{"compound": "In2Ga4Te5Se", "system": "As-on-Te substitution (site 3 of 5) in a sheet, sublattice concentration 1/15", "method": "PBEsol", "remark": "doubtful", "net spin moment of the cell [μB]": 0.497, "largest spin moment on one atom [μB]": 0.055}
{"compound": "NiZnGeO4", "space_group": "Cmcm, #63", "system": "S-on-O substitution (2-fold site), sublattice concentration 1/16", "method": "PBEsol", "remark": "not the ground state", "net spin moment of the cell [μB]": 8, "largest spin moment on one atom [μB]": 1.583}
{"compound": "ordered ZnS0.2Te0.8", "space_group": "Cm, #8", "system": "Sb-on-Zn substitution (next to 4 Te), sublattice concentration 1/25", "method": "LDA", "net spin moment of the cell [μB]": 0.902, "largest spin moment on one atom [μB]": 0.573}
{"compound": "Ba2TeS4", "space_group": "P21/m", "system": "P substituting for S (site 1 of 3), 1 in 16", "method": "PBEsol+SOC", "net spin moment of the cell [μB]": 0.998, "largest spin moment on one atom [μB]": 0.211, "largest orbital moment on one atom, in size [μB]": 0.006}
{"compound": "cubic perovskite strontium metasilicate", "system": "Au-on-Si substitution, sublattice concentration 1/8", "method": "PBEsol+SOC", "net spin moment of the cell [μB]": 0.974, "largest spin moment on one atom [μB]": 0.461, "largest orbital moment on one atom, in size [μB]": 0.158}
{"compound": "ScGe2TaO8", "space_group": "I-4", "system": "neutral Ta-on-Ge antisite (site 1 of 2), 24-atom cell", "method": "r2SCAN", "net spin moment of the cell [μB]": 1, "largest spin moment on one atom [μB]": 0.434}
{"compound": "Ta2O5", "space_group": "Cmmm", "system": "Fe substituting for Ta, 1 in 8", "method": "HLE17", "net spin moment of the cell [μB]": 5.008, "largest spin moment on one atom [μB]": 3.202}
{"compound": "CsK2YbP2O8", "space_group": "P-3m1, #164", "system": "N-on-O substitution (site 1 of 2), sublattice concentration 1/16", "method": "r2SCAN", "remark": "4f levels left out; 4f moments left out", "net spin moment of the cell [μB]": 1.001, "largest spin moment on one atom [μB]": 0.565}
{"compound": "CsGaSe2", "space_group": "C2/c, #15", "system": "neutral vacancy on the Ga sublattice, 32 atoms/cell", "method": "r2SCAN", "net spin moment of the cell [μB]": 1, "largest spin moment on one atom [μB]": 0.248}
{"compound": "ordered In0.375Ga0.125Al0.5As", "space_group": "Pm, #6", "system": "neutral vacancy on the Al sublattice (site 1 of 4), 32 atoms/cell", "method": "PBEsol", "remark": "doubtful: the moment doesn't fit the electron count, so bands are partly filled on this k-mesh", "net spin moment of the cell [μB]": 0.761, "largest spin moment on one atom [μB]": 0.106}
{"compound": "CsAu3S2", "space_group": "P-3m1, #164", "system": "P-on-S substitution, sublattice concentration 1/12", "method": "LDA", "net spin moment of the cell [μB]": 1, "largest spin moment on one atom [μB]": 0.502}
{"compound": "InSbSe3", "system": "Pb-on-In substitution in a sheet, 25% Pb-doped", "method": "PBEsol", "remark": "doubtful: the moment doesn't fit the electron count, so bands are partly filled on this k-mesh", "net spin moment of the cell [μB]": 0.778, "largest spin moment on one atom [μB]": 0.087}
{"compound": "Li2VF6", "space_group": "P4_2/mnm, #136", "system": "neutral vacancy on the Li sublattice, 36 atoms/cell", "method": "N12-SX", "net spin moment of the cell [μB]": 3, "largest spin moment on one atom [μB]": 0.929}
{"compound": "Na2H4NiSe2O10", "space_group": "P-1, #2", "system": "P-on-O substitution (site 4 of 5), sublattice concentration 1/20", "method": "r2SCAN", "net spin moment of the cell [μB]": 5, "largest spin moment on one atom [μB]": 1.719}
{"compound": "TaCoSi", "space_group": "F-43m, #216", "system": "Mo-on-Ta substitution, sublattice concentration 1/8", "method": "LDA", "remark": "doubtful", "net spin moment of the cell [μB]": 0.000, "largest spin moment on one atom [μB]": 0.000}
{"compound": "LiLa2RuO6", "space_group": "C2/m", "system": "Re substituting for Ru, 1 in 4", "method": "PBEsol", "remark": "not the ground state", "net spin moment of the cell [μB]": 7, "largest spin moment on one atom [μB]": 1.346}